Computed values

bare W(110), reaction MoOCl4 → MoOCl3* + Cl*, 1.13 nm² cell, gas at 10 Pa | transition-state theory on r2SCAN+rVV10 (remark: this method missed its lab check on sticking probabilities; an upper limit; no saddle was found) | log10 of the reaction probability per surface collision at 250 °C 0.0
C–Ti pair (neutral atoms, isolated), lowest-energy state found, zero impact parameter, as a function of c.m. collision energy | scalar-relativistic MP2 (remark: not checked against measurements) | r<sub>min</sub> at 1 eV 1.211 Å | r<sub>min</sub> at 3 eV 1.165 Å | r<sub>min</sub> at 10 eV 1.058 Å | r<sub>min</sub> at 30 eV 0.909 Å | r<sub>min</sub> at 100 eV 0.711 Å | r<sub>min</sub> at 300 eV 0.523 Å
gaseous Ga(C4H10O)Cl3 (C4H10O has SMILES CCOCC), from the crystal with space group P21/c, 4 formula units per primitive cell, hypothetical packing copied from the Al analogue | rev-vdW-DF2 | total dipole moment μ<sub>tot</sub> 6.46 D | harmonic wavenumber of the lowest-frequency vibrational mode 31 cm⁻¹ | Ga-Cl bond length (avg.) 2.157 Å | Ga-O bond length (avg.) 2.029 Å
the reaction Al(C2H5)3* + Ti(CH3)Cl3* → Al(C2H5)3Cl* + Ti(CH3)Cl2* on Al-terminated γ-TiAl(110) | RPBE//rev-vdW-DF2 (remark: this method puts whole depositions too far uphill; may include the slab's own magnetism) | surface reaction energy ΔE, each adsorbate in its own cell 0.00 eV
the gas-phase reaction V(OtBu)4 → V(OtBu)3 + OtBu | a collision-limit estimate on ωB97M(2)//PBE0-D3(BJ) (remark: not checked against measurements) | upper-bound log10 k(p→∞) at 200 °C, with k in s⁻¹ -19.3 | upper-bound log10 k(p→∞) at 300 °C, with k in s⁻¹ -12.0 | upper-bound log10 k(p→∞) at 400 °C, with k in s⁻¹ -6.9
elementary step *C<sub>2</sub>H<sub>2</sub> → 2 *CH on Rh(111) in the presence of 6.0 preadsorbed CO species per nm², surface cell area 1.01 nm² | rev-vdW-DF2 (remark: this method missed its lab check on clean surfaces' barriers; the clean surface's value is doubtful) | TS energy shift, covered minus clean surface, gas-referenced 0.05 eV
gas-phase reaction AlMeCl2(thf) → AlMeCl2 + THF, thf: tetrahydrofuran | PBE0-D3(BJ) | r(Al-O), leaving ligand, reactant geometry 1.919 Å | Wiberg-Mayer bond order to the leaving group (total) 0.37 | relaxed force constant of the breaking bond 134 N/m | Bader charge of the leaving ligand in the reactant 0.01 e | vertical bond dissociation energy, electronic energy only 170 kJ mol⁻¹
hydroxylated α-Al<sub>2</sub>O<sub>3</sub>(0001) surface with 15.3 bridging OH groups per nm², band of the antisymmetric Mo-F stretch of F bonded to Mo (mixed with the skeletal bend at Al bonded to six O; one mode per cell) at the reacting site after the step O-H* + O-MoF5* → (O)2MoF4* + HF (earlier: MoF6 binds at O-H and loses F as HF), cell area 1.4 nm² | r2SCAN+rVV10 (remark: the product may have lower forms; less sure, as it couples to atoms that were held) | fraction of the band's vibrational character from the assigned motion 51 %
beta-gallium(III) oxide, complex formed by Li substituting for Ga and Cl substituting for O, most stable configuration of each charge state | DD-r2SCAN (remark: the supercell may bias an open shell's anisotropy; not checked against measurements) | lowest of the three principal elastic dipole components, charge +1, Fermi level pinned to the VBM (positive = lattice dilation) 10.7 eV | intermediate principal value of the force dipole tensor (elastic dipole, positive for dilation of the crystal) in the +1 charge state, E<sub>F</sub> at the valence band top 12.5 eV | largest elastic dipole eigenvalue at charge +1, Fermi energy at the valence-band maximum (positive if the lattice expands) 15.0 eV
atomic I adsorbed on Mo/N-terminated β-Mo2N(001) | r2SCAN+rVV10//rev-vdW-DF2 (remark: the same calculation in rev-vdW-DF2 missed its lab check on binding energies) | ΔG<sub>ads</sub> (harmonic approximation, 200 °C, 10 Pa) -2.99 eV | ΔG<sub>ads</sub> (harmonic approximation, 300 °C, 10 Pa) -2.78 eV | ΔG<sub>ads</sub> (harmonic approximation, 400 °C, 10 Pa) -2.58 eV
zirconium-doped tetragonal HfO<sub>2</sub> (P42/nmc) at 75% cation substitution, dopants stacked in consecutive adjacent cation planes normal to the polar structure's b axis, no applied stress or strain, modeled with a Zr<sub>24</sub>Hf<sub>8</sub>O<sub>64</sub> cell | r2SCAN+rVV10 (remark: this method missed its lab check) | relative energy with respect to the ferroelectric Pca2_1 phase 40.4 meV per formula unit
ZnO (zinc(II) oxide), Mg substituting for Zn, charge 0, C3v symmetry, local vibrational mode: the highest of 2, 2-fold degenerate, in a phonon gap | HSE06 at r2SCAN's lattice (remark: its lab check passed, but had no case like this) | harm. freq. 319 cm⁻¹